orthorhombic Ga2AlAsP4 (space group Amm2) | r²SCAN | density 3.624 g/cm³ | mean distance to the nearest neighbour 2.355 Å | lattice constant a 3.943 Å | lattice constant b 8.170 Å | mean distance from the As site to its 4 nearest neighbours 2.465 Å
tetragonal Sc3CoPd2 (space group P4/mmm) | GGA-PBEsol | volume 16.5 Å³ per atom
orthorhombic Ge8SiC (space group Imm2), -3.6% biaxial strain in the (001) plane, other dimensions held | r²SCAN | lowest optical phonon at the zone centre (negative if imaginary) 59.47 cm⁻¹
orthorhombic Y2Zr2PbSb (space group Imma) | vdW-DF-C09 (remark: doubtful: it includes the strain energy of another functional's geometry) | energy of mixing from YZrPb and YZrSb in the P4/nmm structure -0.200 meV/atom
MnS2 (space group Pa-3) | r²SCAN | magnetic moment 0.33 μB per atom
SrCuBiSe3 (space group P21/m) | GGA-PBEsol | elastic Debye temperature 214.3 K
W4MoAl (space group P4/mmm) | rev-vdW-DF2 (remark: doubtful: it includes the strain energy of another functional's geometry) | formation energy 0.10 eV per atom
hexagonal AuB3 (space group P-6m2), on the lattice of IrB3 | r²SCAN | mean distance to the nearest neighbour 1.789 Å | mean distance from the Au site to its 8 nearest neighbours 2.294 Å